Simulation summary

near-interface V_Si decorated with H at the HfSiO$_{4}$–Si(001) interface, 3.1 Å into the silicon from its upper (001) interface with HfSiO$_{4}$ (interface 1)
functional: r2SCAN meta-GGA
remark: one site in one model; one charge is only metastable; the defect moves or rebonds away from this site; its rebonding leaves an atom further out short of a bond; its depth differs with its charge; the same calculation in HSE06 missed its lab check
+2/+1 CTL with respect to the VBM of Si: -0.76 eV

titanium interstitial (Ti_i) in the vicinity of the Si(001)–SiO$_{2}$ interface (structural model 2), 1.0 Å into the Si from interface 1, bonded to 3 O + 1 Si at charge +2, bonded to 3 O + 1 Si at charge -1
functional: HISS
remark: one site in one model
+1/-1 CTL with respect to the VBM of Si: 1.05 eV